Computed values

[r2SCAN+rVV10] an antiparallel bilayer of H-WTe2 on ZrS2 with its upper layer shifted 5/12 of the cell's long diagonal from AbC CbC stacking, sites lettered from the bottom, anions in capitals, strained to a common lattice, AbC AcA is at 1/3 (remark: not checked against measurements; rough, as the gap is nearly or fully closed): energy relative to AbC AcA stacking = 12.59 meV per unit cell, spacing of the atomic planes bounding the van der Waals gap = 3.299 Å, electrostatic potential of the top vacuum region relative to the bottom one = 448.6 mV